HSE06 ΔSCF on r2SCAN geometries predicts that a complex of the oxygen interstitial and a boron atom occupying a carbon lattice site in 4H-SiC (4H polytype, charge -1, on the C site with 4 Si at 1.89 Å, atom: O with 1 B at 1.43 Å and 2 Si at 1.58 to 2.09 Å, part of the defect) (remark: such values missed their lab check) has a ΔEB(O 1s) relative to O_C (q = +2) of -3.48 eV.
harmonic transition-state theory on r2SCAN+rVV10//rev-vdW-DF2 predicts that the reaction Ta(N(CH3)2)4(NH)* → Ta(N(CH3)2)4N* + H* on N-terminated ε-TaN(10-11) (remark: the same calculation in rev-vdW-DF2 missed its lab check on barriers) has a log10 k_fwd (s⁻¹) at 200 °C of 6.3, a log10 k_fwd (s⁻¹) at 300 °C of 7.4, a log10 k_fwd (s⁻¹) at 400 °C of 8.2 and a log10 of the backward rate constant in site⁻¹ s⁻¹ at 300 °C and unit coverages of -1.9.